Within DFT (PBEsol), the point defect V_Sb⁰ (site 1 of 3) in In2Al2PSb3 [Pm] (32-atom supercell) (remark: doubtful) is found to have a net spin magnetic moment per cell of 0.295 μ_B and a largest single-site spin moment (m_max) of 0.027 μ_B.